Q: What does DFT (PBEsol) give for the yttrium antimonide YSb (P4/mmm) (remark: doubtful)?
A: The mean NN distance is 3.244 Å.

Task: estimate the DFT (PBEsol) result for the barium strontium tin oxide Ba2SrSn3O9 (C2/m) (in the Ba2SrTi3O9 lattice).
Answer: mean NN distance 2.137 Å and average distance from the Sn site to its 6 nearest neighbors 1.979 Å

Q: What does DFT (r2SCAN) give for the copper niobium oxide CuNbO3 (C2/m) ([001] axis strained by +1.5%, remaining dimensions unchanged)?
A: The mean NN distance is 1.851 Å, the shortest center-to-vertex distance in the Cu coordination polyhedron is 1.805 Å and the longest Cu–X distance (X = first-shell neighbor) is 1.888 Å.

Q: What does r2SCAN+rVV10 give for ordered Ga2S0.5Se0.5Te2 (R3m) (in the Sb4SSeTe4 lattice)?
A: The mean NN distance is 2.779 Å and the average distance from the Ga site to its 6 nearest neighbors is 2.864 Å.

Task: estimate the DFT (r2SCAN) result for ordered Mg0.5Zn0.5PbP2O8 (C2/m) (in the MgZnSn2P4O16 lattice).
Answer: mean NN distance 1.610 Å and average distance from the Pb site to its 6 nearest neighbors 2.162 Å

Task: estimate the DFT (r2SCAN) result for La2Fe2O3S2 (I4/mmm) ([110] axis strained by +2.4%, remaining dimensions unchanged).
Answer: mean NN distance 2.319 Å, shortest center-to-vertex distance in the O coordination polyhedron 2.037 Å and longest O–X distance (X = first-shell neighbor) 2.379 Å

Q: What does DFT (r2SCAN) give for Ti5In2 intermetallic (C2/m) ([001] axis strained by -3%, remaining dimensions unchanged)?
A: The mean NN distance is 2.804 Å, the shortest center-to-vertex distance in the Ti coordination polyhedron is 2.781 Å and the longest Ti–X distance (X = first-shell neighbor) is 3.214 Å.

Q: What does DFT (r2SCAN) give for Ta8Ge (I4/mmm) (on the lattice of Ta8Sn)?
A: The mean NN distance is 2.866 Å and the average distance from the Ge site to its 14 nearest neighbors is 3.056 Å.

Task: estimate the DFT (PBEsol) result for the calcium magnesium molybdenum oxide Ca2MgMoO6 (P-1) (in the Sr2MgMoO6 lattice).
Answer: mean NN distance 2.030 Å and average distance from the Ca site to its 12 nearest neighbors 2.805 Å

Q: What does DFT (r2SCAN) give for CeLi2In intermetallic (P4/mmm) (+1.5% shear deformation between [001] and [100])?
A: The mean NN distance is 2.905 Å, the shortest center-to-vertex distance in the In coordination polyhedron is 2.864 Å and the longest In–X distance (X = first-shell neighbor) is 3.029 Å.

Q: What does DFT (PBEsol) give for ZnSiO3 (R32) (-1.5% biaxial strain in the (0001) plane, other dimensions held)?
A: The mean NN distance is 1.822 Å, the shortest center-to-vertex distance in the O coordination polyhedron is 1.774 Å and the longest O–X distance (X = first-shell neighbor) is 1.926 Å.

Task: estimate the r2SCAN+rVV10 result for ReW2S2Se4 (P3m1) (on the lattice of ReTi2S2Se4).
Answer: mean NN distance 2.507 Å and average distance from the W site to its 6 nearest neighbors 2.554 Å